Calculated properties

Within HSE06 ΔSCF on r²SCAN+rVV10 geometries, an N atom (bonded to C) of gaseous acetonitrile (MeCN) (isolated molecule) is found to have a core-level N 1s binding energy (from the vacuum level, calibrated to one measured line) of 405.42 eV and a core-level N 1s binding-energy shift (relative to N bonded to 3 H in gaseous NH3) of -0.10 eV. the electron-attachment-induced cleavage of vapor-phase N2H4 into neutral N2H3 and the atomic hydrogen anion (parent molecule: hydrazine) was studied in ωB97M-V//ωB97X-D3(BJ) (remark: not checked against measurements), where its thermochemical threshold energy at 0 K equals 2.66 eV. Within DFT-r2SCAN, the Σ9 (111)/(-1-15)[1-10] asymmetric tilt grain boundary in diamond-cubic Si is found to have a shortest Si-Si distance of 2.31 Å. Within PBE0-D3(BJ)//ωB97X-D3(BJ), the gas-phase dissociative electron attachment e⁻ + GeF4(OMe2) → GeF3(OMe2)⁻ (as loosely held pieces) + F (remark: not checked against measurements) is found to have a thermochemical threshold energy at 0 K of 1.53 eV.